The neutral Ga vacancy in TiNb2Ga4 intermetallic in I4/mmm (28-atom simulation cell) was studied in r2SCAN+SOC, where its average DOS within approximately ±0.4 eV of the Fermi level equals 0.491 states/eV per atom.
Cu incorporated on the Au sublattice in LaYAuZn intermetallic in F-43m (1-in-8 replacement) was studied in r2SCAN+SOC, where its average DOS within approximately ±0.4 eV of the Fermi level equals 0.791 states/eV per atom.
Within hybrid DFT (HSE06), neutral antisite Ga on the Al sublattice (4-fold site) in Y2Zn4GaAl3 intermetallic in P-4m2 (30-atom simulation cell) is found to have an average DOS within approximately ±0.4 eV of the Fermi level of 0.233 states/eV per atom.
Zn incorporated on the Al sublattice (next to 6 Al and 6 Ga) in ordered Ga0.4Al0.6 in R-3m (1-in-21 replacement) was studied in HSEsol (remark: doubtful), where its average DOS within approximately ±0.4 eV of the Fermi level equals 0.308 states/eV per atom.
Within HSEsol, Ag3TeS3 in P2_1/m is found to have an average DOS within approximately ±0.4 eV of the Fermi level of 0.181 states/eV per atom.
PtCu6 in R-3 was studied in HSE12s, where its average DOS within approximately ±0.4 eV of the Fermi level equals 0.229 states/eV per atom.
Within hybrid DFT (HSE06), In incorporated on the Sb sublattice in CaPt7Sb2P2 in I4/mmm (1-in-4 replacement) is found to have an average DOS within approximately ±0.4 eV of the Fermi level of 0.288 states/eV per atom.
Within DFT (PBEsol), Y incorporated on the Sc sublattice (next to 3 Se and 3 Te) in Sc3Te2Se2 in P-1 (1-in-12 replacement) is found to have an average DOS within approximately ±0.4 eV of the Fermi level of 0.336 states/eV per atom.
Neutral antisite C on the Al sublattice in tungsten aluminum carbide WAlC2 in P3m1 (36-atom simulation cell) was studied in MS2, where its average DOS within approximately ±0.4 eV of the Fermi level equals 0.307 states/eV per atom.
A neutral Zn vacancy (next to 1 Ca, 6 Co and 7 Zn) in CaCo5Zn7 in C2 (26-atom cell) was studied in HSEsol, where its average DOS within approximately ±0.4 eV of the Fermi level equals 0.249 states/eV per atom, its spin polarisation of the electronic states near the Fermi level equals 15.36 %, its net magnetic moment of the simulation cell (spin only) equals 16.18 μ_B and its maximum local spin moment equals 2.003 μ_B.
Cu6InSi in Pmm2 was studied in DFT (r2SCAN), where its average DOS within approximately ±0.4 eV of the Fermi level equals 0.277 states/eV per atom.
Cl substituting for S (site 2 of 4) in TaNbW2S8 in P-6m2 (1 in 24) was studied in v2-sregTM, where its average DOS within approximately ±0.4 eV of the Fermi level equals 0.424 states/eV per atom.
Within rVV10, Sb incorporated on the Te sublattice (site 1 of 3) in TiPt2Se3Te3 in P3m1 (1-in-12 replacement) is found to have an average DOS within approximately ±0.4 eV of the Fermi level of 0.517 states/eV per atom, a spin polarisation of the electronic states near the Fermi level of 25.22 %, a net magnetic moment of the simulation cell (spin only) of 1.432 μ_B and a maximum local spin moment of 0.380 μ_B.
NbPd14Al intermetallic in P4/mmm was studied in hybrid DFT (HSE06), where its average DOS within approximately ±0.4 eV of the Fermi level equals 0.613 states/eV per atom.
Be incorporated on the Fe sublattice (site 1 of 2) in ferroferric oxide (Fe3O4) in Amm2 (1-in-18 replacement) was studied in DFT (r2SCAN), where its average DOS within approximately ±0.4 eV of the Fermi level equals 0.220 states/eV per atom, its spin polarisation of the electronic states near the Fermi level equals 1.26 %, its net magnetic moment of the simulation cell (spin only) equals 4.002 μ_B and its maximum local spin moment equals 3.927 μ_B.
Sr3Mg2 in P4/mbm was studied in hybrid DFT (HSE06), where its average DOS within approximately ±0.4 eV of the Fermi level equals 0.829 states/eV per atom.
Within hybrid DFT (HSE06), Fe incorporated on the Ir sublattice in IrAg2Zn5 intermetallic in C2/m (1-in-4 replacement) is found to have an average DOS within approximately ±0.4 eV of the Fermi level of 0.240 states/eV per atom, a spin polarisation of the electronic states near the Fermi level of 5.58 % and a maximum local spin moment of 3.049 μ_B.
O incorporated on the F sublattice in rubidium sodium titanium fluoride Rb2NaTiF6 in Fm-3m (1-in-24 replacement) was studied in DFT (PBEsol), where its average DOS within approximately ±0.4 eV of the Fermi level equals 0.353 states/eV per atom, its spin polarisation of the electronic states near the Fermi level equals 91.47 %, its net magnetic moment of the simulation cell (spin only) equals 3 μ_B and its maximum local spin moment equals 0.690 μ_B.
Within r2SCAN+D3(BJ)-ATM+SOC, the magnesium rhodium aluminum silicide Mg2Rh4AlSi in P4/mmm is found to have an average DOS within approximately ±0.4 eV of the Fermi level of 0.177 states/eV per atom.
Within DFT (PBEsol), the neutral Cr vacancy in chromium titanium zirconium nitride CrTi2ZrN4 in I4/mmm (32-atom simulation cell) is found to have an average DOS within approximately ±0.4 eV of the Fermi level of 0.396 states/eV per atom, a spin polarisation of the electronic states near the Fermi level of 11.15 %, a net magnetic moment of the simulation cell (spin only) of 6.798 μ_B and a maximum local spin moment of 2.060 μ_B.
Within hybrid DFT (HSE06), Hf substituting for Sc (next to 10 Cu and 8 Ni) in Sc2Ni5Cu5 in Pmmm (1 in 4) is found to have an average DOS within approximately ±0.4 eV of the Fermi level of 0.437 states/eV per atom.
Within N12, Pt incorporated on the Fe sublattice in scandium iron carbide Sc3FeC3 in Cmcm (1-in-4 replacement) is found to have an average DOS within approximately ±0.4 eV of the Fermi level of 0.586 states/eV per atom, a spin polarisation of the electronic states near the Fermi level of 3.06 %, a net magnetic moment of the simulation cell (spin only) of 1.633 μ_B and a maximum local spin moment of 0.794 μ_B.
Within r2SCAN+rVV10, Ta3Fe intermetallic in Pm-3n is found to have an average DOS within approximately ±0.4 eV of the Fermi level of 0.674 states/eV per atom.
Within HSEsol, neutral antisite Pd on the La sublattice (next to 12 Si) in lanthanum palladium silicide La2PdSi3 in P6/mmm (24-atom simulation cell) is found to have an average DOS within approximately ±0.4 eV of the Fermi level of 0.362 states/eV per atom.